Calculated properties

Ca2LuSbO6 [R-3], neutral O-site vacancy, cell size N_atoms = 40 / r²SCAN / theoretical maximum gap around the Fermi energy: 3.108 eV / theoretical E_gap (HOMO-LUMO): 3.108 eV
fcc Cu, substitutional Sn dopant, substituted fraction x = 1/27 / r²SCAN / a-axis length: 3.617 Å / average distance from the dopant site to its 12 nearest neighbors: 2.619 Å / ΔV/V (per-atom volumes): 3.350 %
Ba2Sr6Mg [Immm] / OFR2 (remark: doubtful: it includes the strain energy of another functional's geometry) / formation energy per atom: 0.03 eV per atom
Cu3P [P63cm], substitutional Sn on the P site, substituted fraction x = 1/6 / SG4 / electronic DOS in a window of about ±0.4 eV centered on the Fermi energy: 0.191 states/eV per atom
In4Ga3Sb7 [R3], neutral Sb-site vacancy (site 1 of 3), cell size N_atoms = 28 / LDA (remark: doubtful) / total spin moment m_s of the cell: 0.219 μB / max. atomic spin moment m_s: 0.025 μB
BaHfAs2 [R-3m], neutral Hf antisite on the Ba site, cell size N_atoms = 28 / r²SCAN+SOC / electronic DOS in a window of about ±0.4 eV centered on the Fermi energy: 0.254 states/eV per atom
Pt2PdNi3(11-20) [P3m1], 5.3 Å thick film / WC / electronic DOS in a window of about ±0.2 eV centered on the Fermi energy: 1.853 states/eV per atom / spin polarization near E_F: -66.46 % / max. atomic spin moment m_s: 0.966 μB
Mg2AgGaS4(100) [I-42m], 11.4 Å thick film / LDA / E_vac − E_CBM: 4.82 eV
Mo3WSe6S2 [Cm] / HSE06+D3(BJ) / theoretical bandgap energy: 1.33 eV
Pd3CuGa2(110) [P4/mmm], 8.9 Å thick film / LDA / electronic DOS in a window of about ±0.2 eV centered on the Fermi energy: 0.391 states/eV per atom
Pt6AuGa [P4/mmm], substitutional Li on the Au site, substituted fraction x = 1/4 / r²SCAN / electronic DOS in a window of about ±0.4 eV centered on the Fermi energy: 0.794 states/eV per atom
Ti2CrCo [P4/mmm] / PBEsol+DMFT / highest long-lived on-site d-electron moment in the paramagnetic (PM) phase: 0.546 μB / maximum instantaneous local moment of a d shell: 2.056 μB / quasi-particle mass in units of the bare band mass: 1.436